Computed values

Task: estimate the rev-vdW-DF2//r2SCAN+rVV10 result for the reaction Mo(PhEt)2 → C16H19Mo* + H* (by C-H scission; Mo(PhEt)2 = bis(ethylbenzene)molybdenum) on bare Pt(111) surface (surface cell area 1.07 nm²) (remark: r2SCAN+rVV10 missed its lab check on barriers; crowded by its periodic images; the adsorbed molecule has a nearly broken bond).
Answer: surface reaction barrier starting from the adsorbed state 1.07 eV

Task: estimate the r2SCAN+rVV10 result for the reaction SiMe3(NMe2) → SiMe3* + NMe2* (dissociative adsorption) on bare Cu(100) (1.01 nm² cell) (remark: this method missed its lab check on barriers; a lower path may exist).
Answer: barrier height referenced to the adsorbed state 1.70 eV, ΔE_TS with reactants at infinite separation as reference 0.62 eV, E_a,rev 1.44 eV and overall kinetic barrier (largest cumulative energy climb between any state and a later one) 1.70 eV

Q: What does ωB97M-V//r2SCAN+rVV10 give for the reaction CH3* + H* → CH4(g) (recombinative desorption) at the two atoms of one dimer (Ga-CH3 and P-H) on otherwise clean mixed-dimer GaP(001)-(2×4) surface (2.36 nm² supercell) (remark: r2SCAN+rVV10 missed its lab check on barriers; a higher saddle may lie on the way; the surface rearranged as it relaxed)?
A: The activation energy E_a is 1.88 eV and the ΔE‡_rev (adsorbed products) is 1.82 eV.

Task: estimate the HSE06-D3(BJ)//r2SCAN+rVV10 result for the reaction O-H* + SiH(NMe2)3 → O-Si(NMe2)3* + H2 (SiH(NMe2)3 = tris(dimethylamino)silane) on amorphous SiO₂ surface bearing 4.1 OH groups per nm² (surface cell area 1.45 nm²) (remark: r2SCAN+rVV10 missed its lab check on barriers; one patch of a glass that a learned potential made; the slab has a lower form).
Answer: surface reaction barrier starting from the adsorbed state 1.67 eV and ΔE‡ relative to the separated reactants 0.34 eV

Q: What does HSE06-D3(BJ)//r2SCAN+rVV10 with a ωB97M-V cluster correction give for the reaction F* + H* → HF(g) (recombinative desorption) at two bonded surface atoms (Si-F and Ge-H) on otherwise hydrogen-terminated Si(110) surface (cell area 1.25 nm²) (remark: r2SCAN+rVV10 missed its lab check on barriers)?
A: The E_a is 2.92 eV, the ΔE‡_rev (adsorbed products → TS) is 0.29 eV and the effective activation barrier E_eff (maximum height of any state above any preceding state, desorption included) is 2.92 eV.

Q: What does HSE06-D3(BJ)//r2SCAN+rVV10 give for the etch step (*Si)2(*SiCl)SiCl + HF(g) → (*Si)2SiClF + *SiHCl (HF breaking the Si-Si dimer bond) on Cl/Si(100)-(2×1) with Cl-Si-Si-Cl dimers (cell area 1.18 nm²) (remark: r2SCAN+rVV10 missed its lab check on barriers)?
A: The E_act (adsorbed reactants → TS) is 1.79 eV, the saddle-point energy relative to the separated-reactant asymptote is 1.66 eV and the E_a,rev is 2.08 eV.

Q: What does rev-vdW-DF2//r2SCAN+rVV10 give for the reaction HfCl4 → HfCl3* + Cl* on native oxide of molybdenum, modeled as amorphous MoO₃ with 4.1 OH per nm² (surface cell area 1.46 nm²) (remark: r2SCAN+rVV10 missed its lab check on barriers; from a constrained structure, not a true saddle; one patch of a glass that a learned potential made)?
A: The surface reaction barrier starting from the adsorbed state is 0.31 eV and the ΔE‡ relative to the separated reactants is -0.54 eV.

Task: estimate the RPBE//r2SCAN+rVV10 result for the reaction Cl* + H* → HCl(g) (recombinative desorption) with one atom from each of two neighbouring top atoms that aren't dimerised (GeH-Cl and SnH-H) on Ge(001)-(2×1) with all other surface sites capped by H (2.56 nm² supercell) (remark: r2SCAN+rVV10 missed its lab check on barriers; a lower path may exist).
Answer: activation energy E_a 1.32 eV and ΔE‡_rev (adsorbed products) 1.41 eV

Q: What does r2SCAN+rVV10 give for the reaction NMe2* → MeN=CH2* + H* (ligand's decomposition on a metal; following HNMe2 → NMe2* + H) on bare Rh(111) surface (0.99 nm² supercell) (remark: r2SCAN+rVV10's magnetism here may be an artefact)?
A: The activation energy E_a is 0.46 eV and the E_a,rev is 0.77 eV.

Q: What does rev-vdW-DF2//r2SCAN+rVV10 give for the reaction GaCH3(g) + H* → GaH(CH3)* (insertion in a surface bond) at a surface Ga atom on H-covered GaN(0001) (H on three top atoms in four, 1.05 nm² cell) (remark: not checked against measurements)?
A: The barrier height referenced to the adsorbed state is 1.39 eV and the ΔE_TS with reactants at infinite separation as reference is -0.70 eV.

Task: estimate the rev-vdW-DF2//r2SCAN+rVV10 result for the reaction N-H* + TiCl4 → N-TiCl3* + HCl (first ligand exchange) on TiN(111), with a full layer of NH in the places of the next N (0.93 nm² supercell) (remark: r2SCAN+rVV10 missed its lab check on barriers; a higher saddle may lie on the way; a lower path may exist).
Answer: barrier height referenced to the adsorbed state 0.74 eV, ΔE_TS with reactants at infinite separation as reference -0.15 eV, ΔE‡_rev (adsorbed products) 0.65 eV and ΔE‡_overall, largest rise from any state to a subsequent one, desorption step included 1.03 eV

Q: What does optB88-vdW//r2SCAN+rVV10 give for the reaction O-H* + GeH4 → O-GeH3* + H2 on amorphous Al₂O₃ surface bearing 7.2 OH groups per nm² (surface cell area 1.11 nm²) (remark: r2SCAN+rVV10 missed its lab check on barriers; a higher saddle may lie on the way; a lower path may exist; includes a surface proton's move; one patch of a glass that a learned potential made; other bonds change too; the slab has a lower form)?
A: The surface reaction barrier starting from the adsorbed state is 1.69 eV.

Q: What does rev-vdW-DF2//r2SCAN+rVV10 give for the reaction H* + H* → H2(g) (recombinative desorption) at neighbouring atoms of two dimers in one row (Ge-H and Ge-H) on Ge(001)-2×1:H with one C substituent at the partner site of the first atom's dimer (2.56 nm² supercell) (remark: r2SCAN+rVV10 missed its lab check on barriers)?
A: The activation energy E_a is 1.36 eV and the ΔE‡_rev (adsorbed products) is 0.28 eV.

Task: estimate the HSE06-D3(BJ)//r2SCAN+rVV10 result for the reaction O-ZnEt* + H2O → O-Zn(OH)* + C2H6 (co-reactant's ligand exchange; following O-H* + ZnEt2 → O-ZnEt* + C2H6; the grafted Zn is bonded to one O and two OH of the surface) on β-Ga₂O₃(010), hydroxylated, terminal OH 5.8 nm⁻², bridging OH 5.8 nm⁻² (1.37 nm² supercell) (remark: r2SCAN+rVV10 missed its lab check on barriers; the barrier may be largely the molecule's release from another site).
Answer: barrier height referenced to the adsorbed state 0.63 eV, ΔE_TS with reactants at infinite separation as reference -0.14 eV and ΔE‡_rev (adsorbed products) 1.09 eV

Q: What does r2SCAN on r2SCAN+rVV10 geometries give for the reaction Si-H + HCl → Si-Cl + H2 of one molecule with one Si-H bond in hydrogenated amorphous silicon carbonitride (SiCN:H) with 39% H (modelled as Si36N22C28H54) (at the bond with the lowest transition state found) (remark: barely checked against measurements; the glass is a bond-switching model; probably about 0.2 eV too low, to judge by coupled cluster on molecules)?
A: The barrier to reaction from the molecule's energetically most favourable state beside the bond is 0.28 eV.

Q: What does RPBE//r2SCAN+rVV10 give for the reaction O-TiCl3* + H2O → O-TiCl2(OH)* + HCl (co-reactant's ligand exchange; following O-H* + TiCl4 → O-TiCl3* + HCl; the grafted Ti is bonded to one O and one OH of the surface) on amorphous InGaZnO4 with 6.9 OH per nm² (1.16 nm² cell) (remark: r2SCAN+rVV10 missed its lab check on barriers; one patch of a glass that a learned potential made)?
A: The barrier height referenced to the adsorbed state is 0.29 eV, the ΔE_TS with reactants at infinite separation as reference is 0.30 eV, the ΔE‡_rev (adsorbed products) is 0.14 eV and the ΔE‡_overall, largest rise from any state to a subsequent one, desorption step included is 0.55 eV.

Q: What does optB88-vdW//r2SCAN+rVV10 give for the reaction RuO4 → RuO4* (between the inhibitors) at a full inhibitor layer of butanal (bound by butanal → C4H7O* + ½ H2; 3.8 per nm²) on bare Ru(0001) surface (surface cell area 1.57 nm²) (remark: not checked against measurements; the adsorbed precursor is ionized, so this holds only at about one per cell; the inhibitors move aside, over an unknown barrier; the top may be a constrained point on the way into the layer)?
A: The surface reaction barrier starting from the adsorbed state is 0.62 eV.

Q: What does HSE06-D3(BJ)//r2SCAN+rVV10 give for the etch step (*N)2(*NH)TiF + HF(g) + H2O(g) → (*N)2TiF2···*NH2 + H2O(g) (HF adding across the Ti-N back bond (to *NH), with H2O as the proton's relay; Ti in place of the reacting Si atom) on β-Si₃N₄(0001) with a mixed termination of 6.0 NH₂ nm⁻² and 6.0 NH nm⁻² (cell area 1.50 nm²) (remark: r2SCAN+rVV10 missed its lab check on barriers; a lower path may exist)?
A: The E_act (adsorbed reactants → TS) is 0.91 eV, the saddle-point energy relative to the separated-reactant asymptote is -0.32 eV and the ΔE‡_rev (adsorbed products → TS) is 0.82 eV.

Task: estimate the HSE06-D3(BJ)//r2SCAN+rVV10 result for the reaction In (adatom) + Al (top layer) → In (top layer) + Al (adatom) (an adatom's exchange into the top layer) on clean AlAs (110) (1.36 nm² supercell) (remark: not checked against measurements).
Answer: activation energy E_a 1.71 eV and E_a,rev 0.61 eV

Q: What does r2SCAN+rVV10 give for the etch step *Hf + *OH + HF(g) → *Hf-F + H2O(g) (HF turning OH into H2O) on hydroxylated m-HfO₂(-111) with 2.3 terminal OH and 2.3 μ-OH per nm² (1.31 nm² supercell) (remark: not checked against measurements; a barrierless path may exist; a higher saddle may lie on the way; a lower path may exist; the saddle covers only a later part of the step)?
A: The E_a from the initial state of the path is 0.07 eV and the saddle-point energy relative to the separated reactants is -1.54 eV.

Task: estimate the r2SCAN+rVV10 result for the reaction BuPO3H2 → O2P(OH)Bu* + H* (by O-H scission; BuPO3H2 = butylphosphonic acid) on hydroxylated monoclinic ZrO₂(-111) facet bearing 4.5 bridging OH groups per square nanometer (surface cell area 1.33 nm²) (remark: this method missed its lab check on barriers; a lower path may exist; includes a rearrangement of the surface).
Answer: surface reaction barrier starting from the adsorbed state 0.01 eV

Task: estimate the optB88-vdW//r2SCAN+rVV10 result for the reaction Ru(dmbd)(CO)2* + H2 → RuH(CO)2(dmbd·H)* (and then RuC8H12O2 leaves to the gas) on amorphous TiO₂ slab with a coverage of 4.1 OH nm⁻², holding the Ru(dmbd)(CO)₂ fragment left when Ru(dmbd)(CO)₃ loses CO (surface cell area 1.46 nm²) (remark: not checked against measurements; a lower path may exist; one patch of a glass that a learned potential made; the saddle may be that of another motion).
Answer: surface reaction barrier starting from the adsorbed state 0.83 eV and ΔE‡ relative to the separated reactants 0.58 eV

Q: What does r2SCAN+rVV10 give for the reaction GeH4(g) → GeH3* + H* (dissociative adsorption; GeH3 goes to the P atom and H to the Ge atom) at the two atoms of one dimer (bare Ge and bare P) on unpassivated, adsorbate-free Ge(001) surface, 2×1 (2.56 nm² supercell) (remark: this method missed its lab check on barriers)?
A: The barrier height referenced to the adsorbed state is 0.51 eV, the ΔE_TS with reactants at infinite separation as reference is 0.18 eV and the E_a,rev is 1.53 eV.

Q: What does ωB97M-V//r2SCAN+rVV10 with a CCSD(T) cluster correction give for the reaction SiCl2(g) + CH3* → CH2(SiHCl2)* (insertion in a surface bond) at a surface Si atom on 4H-SiC(0001) with H on all other sites (with an H-terminated Si neighbour, 0.98 nm² supercell) (remark: not checked against measurements)?
A: The barrier height referenced to the adsorbed state is 2.16 eV, the ΔE_TS with reactants at infinite separation as reference is 1.80 eV, the E_a,rev is 3.38 eV and the overall kinetic barrier (largest cumulative energy climb between any state and a later one) is 2.16 eV.

Q: What does r2SCAN+rVV10 give for the reaction O-H* + Ru(EtCp)(dmpd) → O-Ru(EtCp)* + Hdmpd (Ru(EtCp)(dmpd) = (2,4-dimethylpentadienyl)(ethylcyclopentadienyl)ruthenium) on Cu native-oxide surrogate, Cu₂O(100) with 5.6 bridging OH per square nanometer (surface cell area 1.43 nm²) (remark: this method missed its lab check on barriers; crowded by its periodic images; the saddle may be that of another motion)?
A: The surface reaction barrier starting from the adsorbed state is 1.18 eV.

Q: What does PBE0-D3(BJ) on r2SCAN+rVV10 geometries give for the reaction Si-CH3 + H2O → Si-OH + CH4 of one molecule with one Si-CH3 bond in porous carbon-doped oxide (SiCOH) with a methyl-to-silicon ratio of 2:3 (Si₂₇C₁₈O₄₅H₅₄ supercell) (at one 1.84 Å Si–C linkage selected for a low-energy saddle point, target Si bonded to 3 O and 1 C, leaving C to 3 H and 1 Si, with Si–C–X angles of 110°, 111° and 111°) (remark: barely checked against measurements; the glass is a bond-switching model; probably about 0.2 eV too low, to judge by coupled cluster on molecules)?
A: The barrier to reaction from the molecule's energetically most favourable state beside the bond is 2.00 eV.

Task: estimate the r2SCAN on r2SCAN+rVV10 geometries result for the reaction Si-N + H2O → Si-OH + H-N of one molecule with one Si-N bond in amorphous SiBCN with 8% H (modelled as Si28B24N54C8H10) (at one 1.72 Å bond picked as typical, with the attacked Si bonded to 3 N and 1 C, and the leaving N to 1 B and 2 Si at angles of 108° and 117° to the bond) (remark: barely checked against measurements; the glass is a bond-switching model; other bonds change too; this glass's gap and easiest reactions may be those of defects; probably about 0.2 eV too low, to judge by coupled cluster on molecules; includes the molecule's move from another atom, where it may react more easily; the attacked bond doesn't fully break).
Answer: barrier to reaction from the molecule's energetically most favourable state beside the bond 1.37 eV

Q: What does r2SCAN+rVV10 give for the reaction Hf-N + H2O → Hf-OH + H-N of one molecule with one Hf-N bond in amorphous Hf2Si2O5N2 (at the bond with the lowest transition state found) (remark: barely checked against measurements; a learned potential made the glass; probably about 0.2 eV too low, to judge by coupled cluster on molecules; the search is unsure in glasses with a metal; the attacked bond doesn't fully break; includes the molecule's move from another atom, where it may react more easily)?
A: The barrier to reaction from the molecule's energetically most favourable state beside the bond is 0.15 eV.

Task: estimate the r2SCAN+rVV10 result for the reaction MoCp2H2 → MoH(C5H5)2* + H* (MoCp2H2 = bis(cyclopentadienyl)dihydridomolybdenum) on bare C54-phase TiSi₂(001) (surface cell area 1.57 nm²) (remark: this method missed its lab check on barriers; a higher saddle may lie on the way; the adsorbed molecule has a nearly broken bond; the slab has a lower form).
Answer: surface reaction barrier starting from the adsorbed state 0.34 eV

Q: What does RPBE//r2SCAN+rVV10 give for the etch step *MoI2 + *I → MoI3(g) (the Mo is an adatom, and takes I from the terrace) on Mo(110) with a terrace I density of 0.9 per nm² (1.12 nm² supercell) (remark: not checked against measurements)?
A: The energy barrier is 0.33 eV and the barrier for the reverse step, starting from the adsorbed products is -0.03 eV.

Q: What does optB88-vdW//r2SCAN+rVV10 give for the reaction O-H* + Ru(acac)3 → O-Ru(acac)2* + Hacac (Ru(acac)3 = tris(acetylacetonato)ruthenium) on amorphous Ta2O5 with 4.7 OH per nm² (1.27 nm² cell) (remark: r2SCAN+rVV10 missed its lab check on barriers; crowded by its periodic images; one patch of a glass that a learned potential made; the slab has a lower form)?
A: The surface reaction barrier starting from the adsorbed state is 1.72 eV and the ΔE‡ relative to the separated reactants is -0.40 eV.